Calculated properties

## Au1 Ge1 Zn1 (space group No. 216)
r²SCAN, from the optical spectrum results
intraband plasma frequency: 7.06 eV

## H2 Ni1 Ti2 (space group No. 139)
DFT-r2SCAN results
magnetic moment: 0.24 μB/atom